Simulation summary

According to HSE, AgLaNiZn in No. 160 has a lowest zone-centre optic mode frequency (negative when imaginary) of 87.80 1/cm.
According to r²SCAN, MoWSi2C4 in P3m1 has a lowest zone-centre optic mode frequency (negative when imaginary) of 78.39 1/cm.
According to rVV10, MoTe4V in No. 187 has a lowest zone-centre optic mode frequency (negative when imaginary) of 22.13 1/cm.
According to MACE-MPA-0 (machine-learned potential), GeIr in No. 198 (at the lattice parameters of CoGe) has a lowest zone-centre optic mode frequency (negative when imaginary) of 131.6 1/cm.
At the GGA-PBEsol level, BiCdGaSe in No. 160 shows a lowest zone-centre optic mode frequency (negative when imaginary) of 32.01 1/cm.
At the HSE level, B2Ir2LaN in No. 139 (uniaxial strain ∥ [001]: -0.8%) shows a lowest zone-centre optic mode frequency (negative when imaginary) of 103.8 1/cm.
At the r²SCAN level, Ba4Pt in No. 10 shows a lowest zone-centre optic mode frequency (negative when imaginary) of 18.61 1/cm.
According to SevenNet-l3i5 (machine-learned potential), AuCd2Hf in No. 216 has a lowest zone-centre optic mode frequency (negative when imaginary) of 63.87 1/cm.
According to r2SCAN+D3(BJ), Al2CaSe4 in No. 82 has a lowest zone-centre optic mode frequency (negative when imaginary) of 81.04 1/cm, an average ε∞ of 5.191, a long-wavelength refractive index n∞ averaged over polarisation directions of 2.278 and a refractive index difference ne − no of -0.085.
At the GGA-PBEsol level, zinc-blende ZnSe in F-43m (+2.25% uniaxial strain along [110], other dimensions held) shows a lowest zone-centre optic mode frequency (negative when imaginary) of 198.2 1/cm.
At the HSE level, CdHgSeTe3Zn2 in No. 8 (biaxial ε∥ = -1%, (001) plane) shows a lowest zone-centre optic mode frequency (negative when imaginary) of 26.78 1/cm.
At the HSE level, Ca6InGaO2 in Fm-3m (at 2 GPa) shows a lowest zone-centre optic mode frequency (negative when imaginary) of 53.45 1/cm.